Calculated properties

Crystal, Case, Functional, Net spin on all the B atoms [electrons], Net spin on all the N atoms [electrons], Net spin on all the Ti atoms [electrons]
c-BN, "Ti_B center, charge state 0, S = 1/2, approximately D2d symmetry", DFT-HSE06, 0.07, 0.08, 0.85